First-principles data

Task: estimate the rev-vdW-DF2//r2SCAN+rVV10 result for the reaction Hf(NMe2)4 → Hf(NMe2)3* + NMe2* (Hf(NMe2)4 = tetrakis(dimethylamido)hafnium) on a-HfO$_2$ with 6.7 F/nm² (1.19 nm² cell) (remark: not checked against measurements; one patch of a glass that a learned potential made; the slab has a lower form).
Answer: reaction energy with the products still adsorbed, referenced to the separated reactants -2.43 eV

Task: estimate the optB88-vdW//r2SCAN+rVV10 result for the reaction O-[C10H23Si]* + MoO2Cl2 → O-MoOCl2(O[C10H23Si])* at a full inhibitor layer of (dimethylamino)dimethyl(octyl)silane (bound by SiMe2(nOct)(NMe2) + H* → SiC10H23* + C2H7N; 2.7 per nm²) on a-Al$_2$O$_3$ with a surface OH coverage of 7.2 per nm² (1.11 nm² cell) (remark: not checked against measurements; one patch of a glass that a learned potential made; the slab has a lower form).
Answer: reaction energy with the products still adsorbed, referenced to the separated reactants -0.90 eV

Q: What does HSE06-D3(BJ)//r2SCAN+rVV10 give for the reaction O-H* + Ru(EtCp)2 → O-Ru(EtCp)* + EtCpH (Ru(EtCp)2 = bis(ethylcyclopentadienyl)ruthenium) at a full inhibitor layer of aniline (bound by aniline + OH* → C6H6N* + H2O; 3.3 per nm²), less one molecule per cell, on hydroxylated h-La$_2$O$_3$(0001) with 10.0 OH nm⁻² (1.20 nm² cell) (remark: not checked against measurements; other bonds change too; the slab has a lower form; the surface has many forms, and lower ones may exist)?
A: The reaction energy with the products still adsorbed, referenced to the separated reactants is 1.66 eV and the ΔE, separated reactants → separated products is 1.97 eV.

Q: What does r2SCAN+rVV10 give for the reaction HfCl4 → HfCl3* + Cl* at a full inhibitor layer of butylsilane (bound by SiH3(nBu) → SiC4H10* + H2; 6.3 per nm²), less one molecule per cell, on bare Ru(0001) (1.57 nm² cell) (remark: not checked against measurements; the inhibitors move aside, over an unknown barrier; the reference layer relaxed to a lower form)?
A: The reaction energy with the products still adsorbed, referenced to the separated reactants is 0.49 eV.

Task: estimate the rev-vdW-DF2//r2SCAN+rVV10 result for the reaction CHO2* + H2 → HCOOH + H* at a full inhibitor layer of HCOOH (bound by HCOOH → CHO2* + ½ H2; 7.4 per nm²) on pristine W(110) (1.48 nm² cell) (remark: r2SCAN+rVV10 missed its lab check on layers' densities and losses).
Answer: reaction energy with the products still adsorbed, referenced to the separated reactants 0.79 eV, ΔE, separated reactants → separated products 1.77 eV and energy required to desorb the gaseous product 0.98 eV

Q: What does r2SCAN+rVV10 give for the reaction Ru(acac)(CO)2* + H2 → RuH(CO)2* + Hacac on amorphous MoO3 with 4.1 OH per nm² (a model of molybdenum's native oxide), carrying the product of O-H* + Ru(acac)2(CO)2 → O-Ru(acac)(CO)2* + Hacac (1.46 nm² cell) (remark: not checked against measurements; one patch of a glass that a learned potential made; the precursor's own reaction is doubtful)?
A: The reaction energy with the products still adsorbed, referenced to the separated reactants is -0.32 eV, the ΔE, separated reactants → separated products is 0.94 eV and the energy required to desorb the gaseous product is 1.26 eV.

Q: What does rev-vdW-DF2//r2SCAN+rVV10 give for the reaction Mo(PhEt)2 → Mo(PhEt)* + PhEt (Mo(PhEt)2 = bis(ethylbenzene)molybdenum) on 4H-SiC(0001) with 1 ML of OH (one atop each surface Si) (0.98 nm² cell) (remark: not checked against measurements; on the hexagonally stacked one of this polytype's two terraces; the path was followed in a higher electronic state)?
A: The reaction energy with the products still adsorbed, referenced to the separated reactants is 0.59 eV and the energy required to desorb the gaseous product is 0.61 eV.

Q: What does HSE06-D3(BJ)//r2SCAN+rVV10 give for the reaction Ru(tmm)(CO)3 → Ru(tmm)(CO)2* + CO (Ru(tmm)(CO)3 = tricarbonyl(trimethylenemethane)ruthenium) at a full inhibitor layer of butanethiol (bound by BuSH → C4H9S* + H*; 0.7 per nm²) on dried amorphous SiO2, with strained, exposed Si and 1.4 free OH per nm² (1.45 nm² cell) (remark: not checked against measurements; one patch of a glass that a learned potential made; the slab has a lower form)?
A: The reaction energy with the products still adsorbed, referenced to the separated reactants is 0.74 eV and the ΔE, separated reactants → separated products is 0.98 eV.